Computed values

Formula; Symmetry; Functional; Result
tetragonal Y3Ba; P4/mmm; HSE06; "density of states within about 0.2 eV of the Fermi level 1.570 states/eV per atom; mean Fermi velocity 2.530 10⁵ m/s"
tetragonal TiZr2Al; P4/mmm; r2SCAN; formation energy -0.20 eV per atom